{"compound": "CsTiTeSe", "space_group": "Cc", "method": "DFT-PBEsol", "ΔE_f [eV atom⁻¹]": -1.02}
{"compound": "Y5GeTe4", "space_group": "I4/m", "method": "DFT (r2SCAN)", "electronic density of states near the Fermi level (within about 0.2 eV) [states/eV per atom]": 0.499}
{"compound": "SrHfIr2Al", "space_group": "I-4m2", "method": "r²SCAN+SOC", "electronic density of states near the Fermi level (within about 0.4 eV) [states/eV per atom]": 0.497}
{"compound": "Mg2La3In", "space_group": "C2/m", "system": "Tl substituting for In, 1 in 4", "method": "DFT-PBEsol", "electronic density of states near the Fermi level (within about 0.4 eV) [states/eV per atom]": 0.964}
{"compound": "HfPtS4", "space_group": "C2/m", "system": "sheet, 1 layer", "method": "rev-vdW-DF2", "electron affinity (EA) [eV]": 5.04}
{"compound": "In3NPSb", "space_group": "Cm", "system": "neutral antimony vacancy (VSb) (site 2 of 2), relative to the pure elements, supercell of 36 atoms", "method": "hybrid DFT (HSE06)", "remark": "doubtful: it includes the strain energy of another functional's geometry", "defect formation enthalpy ΔH_f [eV]": 0.82}
{"compound": "(100) LaAgSb2 surface", "space_group": "P4/nmm", "system": "slab thickness = 4.4 Å", "method": "WC", "workfunction [eV]": 4.31}
{"compound": "(100) TaAsO5 surface", "space_group": "P4/n", "system": "slab thickness = 6.6 Å", "method": "hybrid DFT (HSE06)", "avg. NN distance r_NN [angstrom]": 1.726, "height difference between the highest and lowest nuclei in the film [angstrom]": 6.682, "minimum atomic pair distance r_min [angstrom]": 1.596}
{"compound": "CeAu4Zn2", "space_group": "I4/mmm", "method": "WC", "electronic density of states near the Fermi level (within about 0.4 eV) [states/eV per atom]": 1.642, "largest on-site spin moment [Bohr magnetons]": 0.000}
{"compound": "WMo2Al8", "space_group": "C2/m", "system": "(100) surface, 13.5 Å film", "method": "DFT (r2SCAN)", "theoretical energy band gap [eV]": 0.00}
{"compound": "Zr2CoPd3Ge3", "space_group": "Amm2", "method": "rSCAN", "electronic density of states near the Fermi level (within about 0.4 eV) [states/eV per atom]": 0.611}
{"compound": "(010) SrCa5O6 surface", "space_group": "C2/m", "system": "slab thickness = 15.4 Å", "method": "DFT-PBEsol", "IP [eV]": 3.71}
{"compound": "Fe3Co4", "space_group": "R-3m", "system": "substitutional nickel on the cobalt site (NiCo) (site 2 of 2), substituted fraction x = 1/16", "method": "PBEsol+DMFT", "largest screened d-shell local moment in the paramagnetic phase [Bohr magnetons]": 2.365, "max. d-shell μ_inst [Bohr magnetons]": 2.650}
{"compound": "Mg5S4Se", "space_group": "I4/mmm", "method": "DFT (LDA)", "lowest zone-center optical phonon frequency (negative if imaginary) [cm-1]": 77.74}
{"compound": "Y2C", "system": "(11-20) film, about 7 Å thick, with Sc for the outermost Y", "method": "hybrid DFT (HSE06)", "remark": "doubtful: this k-mesh is coarse for a metal", "workfunction [eV]": 2.91}
{"compound": "Hf2Au2In", "space_group": "P42/mnm", "system": "substitutional lead on the indium site (PbIn), substituted fraction x = 1/8", "method": "HISS", "electronic density of states near the Fermi level (within about 0.4 eV) [states/eV per atom]": 0.406}